Calculated properties

- cadmium metagermanate ilmenite (space group R-3, No. 148): DFT-HSE06 calculated lowest direct bandgap 3.49 eV, calculated band-gap energy (incl. SOC) 3.33 eV
- WSiO5 (space group C2/c, No. 15): DFT-HSE06 calculated lowest direct bandgap 3.86 eV